DFT results

Crystal; System; Method; Remark; Initial-state O 1s core-level binding energy shift relative to the O average in the defect-free film [eV]; O 1s binding energy shift without final-state effects, relative to the same atom in the absence of the defect [eV]
amorphous In2O3; "O atom (bonded to 4 In; 3.79 Å from the defect) (the lower in shift of 2 such) at an O vacancy holding two H (charge 0; as two H on metals; the missing O was bonded to 4 In; nearest metals In at 2.0 Å, In at 2.2 Å, In at 2.3 Å, In at 2.6 Å and In at 3.7 Å)"; r2SCAN; "not checked against measurements; a learned potential made the glass; with the core hole its sign may differ"; 0.16; 0.03
reduced-density amorphous InGaZnO4 (ρ = 5.24 g cm⁻³); "O atom (bonded to 2 In and 1 Zn; 2.87 Å from the defect) at an O vacancy holding two H (charge +2; as one H on metal and a hydroxyl; the missing O was bonded to 2 Ga and 1 Zn; nearest metals Ga at 1.8 Å, Zn at 2.0 Å, Ga at 2.7 Å, Zn at 3.1 Å and Zn at 3.6 Å)"; r2SCAN; "not checked against measurements; a learned potential made the glass; without the cell's charged background, about 0.2 eV higher per unit of positive charge; with the core hole its sign may differ"; -0.62; 0.23
amorphous In-Ga-Zn oxide (In:Ga:Zn = 2:1:2); "O atom (bonded to 1 In and 3 Zn; 3.22 Å from the defect) at an O vacancy (charge 0; the missing O was bonded to 2 In and 2 Zn; nearest metals Zn at 1.6 Å, Zn at 1.7 Å, In at 1.9 Å, In at 2.6 Å and Ga at 3.4 Å)"; r2SCAN; "not checked against measurements; a learned potential made the glass; with the core hole its sign may differ"; -0.22; -0.10
amorphous In-Ga-Zn oxide (In:Ga:Zn = 2:2:1); "O atom (bonded to 2 Ga; to 2 Ga and 1 Zn without the defect; 1.34 Å from the defect) at interstitial H (charge -1; as a hydroxyl; nearest metals Zn at 2.3 Å, Ga at 2.4 Å, Ga at 2.4 Å, In at 2.8 Å and In at 2.9 Å)"; r2SCAN; "not checked against measurements; a learned potential made the glass; it may ionize in a larger cell; metals trap two of the electrons, and in HSE06 such forms are almost never as stable as charge +1; without the cell's charged background, about 0.2 eV higher per unit of positive charge; with the core hole its sign may differ"; -0.55; -1.11
amorphous In-Ga-Zn-O (In:Ga:Zn = 3:1:2); "O atom (bonded to 3 In and 1 Zn; 3.17 Å from the defect) at an O vacancy holding one H (charge +1; as H on metal; the missing O was bonded to 4 In; nearest metals In at 2.1 Å, In at 2.3 Å, In at 2.3 Å, In at 2.5 Å and Ga at 3.5 Å)"; r2SCAN; "not checked against measurements; a learned potential made the glass; without the cell's charged background, about 0.2 eV higher per unit of positive charge; with the core hole its sign may differ"; -0.05; 0.09
a-In-Zn-O (cation ratio In:Zn = 1:1); "O atom (bonded to 3 In and 1 Zn; 2.93 Å from the defect) at an O vacancy holding one H (charge +1; as H on metal; the missing O was bonded to 2 In and 1 Zn; nearest metals In at 2.0 Å, Zn at 2.1 Å, In at 2.2 Å, In at 3.1 Å and Zn at 3.7 Å)"; r2SCAN; "not checked against measurements; a learned potential made the glass; without the cell's charged background, about 0.2 eV higher per unit of positive charge; with the core hole its sign may differ"; 0.12; 0.18
amorphous In-Ga-Zn-O (In:Ga:Zn = 2:1:1); "O atom (bonded to 4 In; 2.75 Å from the defect) at an O vacancy holding one H (charge -1; as H on metal; the missing O was bonded to 2 In and 2 Zn; nearest metals Zn at 1.5 Å, In at 2.1 Å, In at 2.2 Å, Zn at 2.4 Å and In at 3.4 Å)"; r2SCAN; "not checked against measurements; a learned potential made the glass; it may ionize in a larger cell; metals trap two of the electrons, and in HSE06 such forms are almost never as stable as charge +1; without the cell's charged background, about 0.2 eV higher per unit of positive charge; with the core hole its sign may differ"; 0.11; 0.13
Ga2O3 in the amorphous state; "O atom (bonded to 3 Ga; 2.71 Å from the defect) at an O vacancy holding one H (charge -1; as H on metal; the missing O was bonded to 3 Ga; nearest metals Ga at 1.7 Å, Ga at 1.8 Å, Ga at 2.5 Å, Ga at 3.0 Å and Ga at 3.7 Å)"; r2SCAN; "not checked against measurements; a learned potential made the glass; metals trap two of the electrons, and in HSE06 such forms are almost never as stable as charge +1; without the cell's charged background, about 0.2 eV higher per unit of positive charge; with the core hole its sign may differ"; -0.19; -0.22
amorphous In-Ga-Zn-O (In:Ga:Zn = 1:1:2); "O atom (bonded to 1 Ga and 2 Zn; 3.46 Å from the defect) at interstitial H (charge +1; as a hydroxyl; nearest metals Zn at 2.3 Å, Ga at 2.4 Å, Ga at 2.7 Å, Zn at 2.9 Å and Zn at 3.1 Å)"; r2SCAN; "not checked against measurements; a learned potential made the glass; includes a lasting rearrangement of the glass; without the cell's charged background, about 0.2 eV higher per unit of positive charge; with the core hole its sign may differ"; 0.06; 0.25
amorphous In-Ga-Zn oxide (In:Ga:Zn = 1:3:6); "O atom (bonded to 1 In, 1 Ga and 1 Zn; 2.88 Å from the defect) at an O vacancy (charge +2; the missing O was bonded to 1 Ga and 3 Zn; nearest metals Zn at 2.2 Å, Ga at 2.5 Å, Zn at 2.6 Å, Zn at 2.7 Å and Zn at 3.4 Å)"; r2SCAN; "not checked against measurements; a learned potential made the glass; without the cell's charged background, about 0.2 eV higher per unit of positive charge; with the core hole its sign may differ"; 0.32; 0.10
amorphous In-Ga-Zn-O (In:Ga:Zn = 4:2:3); "O atom (bonded to 1 Ga and 3 Zn; 3.93 Å from the defect) at an O vacancy holding two H (charge +2; as one H on metal and a hydroxyl; the missing O was bonded to 2 In and 2 Ga; nearest metals Ga at 1.8 Å, Ga at 2.2 Å, In at 2.4 Å, In at 2.5 Å and Zn at 3.5 Å)"; r2SCAN; "not checked against measurements; a learned potential made the glass; without the cell's charged background, about 0.2 eV higher per unit of positive charge; with the core hole its sign may differ"; 0.29; 0.17
a-In-Zn-O (cation ratio In:Zn = 1:2); "O atom (bonded to 2 In and 3 Zn; 3.07 Å from the defect) at interstitial H (charge +1; as a hydroxyl; nearest metals Zn at 2.5 Å, In at 2.5 Å, In at 2.7 Å, In at 2.7 Å and In at 2.8 Å)"; r2SCAN; "not checked against measurements; a learned potential made the glass; without the cell's charged background, about 0.2 eV higher per unit of positive charge; with the core hole its sign may differ"; 0.08; 0.06